LDA predicts that CaScZn4 [Pmmm, No. 47] has an average volume per atom of 17.4 Å³ per atom.
PET-OMat-S (machine-learned potential) gives ordered Zn0.5Hg0.5Se0.5S0.25Te0.25 [Pm, No. 6] an enthalpy of formation of -0.39 eV per atom.
vdW-DF-cx predicts that Cu2Sb-type MnAlGe [P4/nmm] (+1% uniaxial strain along [001]) has a net spin moment of 0.70 μB per atom. In the lab, unstrained MnAlGe (Cu2Sb type, P4/nmm) shows a saturation moment per atom of 0.567 μB (spontaneous moment).
MACE-MPA-0 (machine-learned potential) gives Ru4NiPdAl4 [Amm2, No. 38] (-0.5% uniaxial strain along [001]) an average volume per atom of 13.5 Å³ per atom.
rSCAN gives ordered Hg0.25Mg0.75S0.5Se0.5 [Pmm2, No. 25] a calculated E_g^dir of 1.822 eV.
MS2 predicts that WRuIr2 [P4/mmm, No. 123] (on the lattice of WRuNi2) has an electronic density of states near the Fermi level (within about 0.2 eV) of 0.419 states/eV per atom and an average electron speed at the Fermi level of 6.250 10⁵ m/s.
optB88-vdW predicts that GeIn2S2Te2 [R3m, No. 160] has an average volume per atom of 27.1 Å³ per atom.
PBEsol predicts that ordered In0.25Al0.75Sb0.5P0.5 [P3m1, No. 156] (+1% uniaxial strain along [1-100]) has an E(ε) − E(0) of 0.701 meV per atom and an axial stress under uniaxial loading (tensile positive) of 0.871 GPa.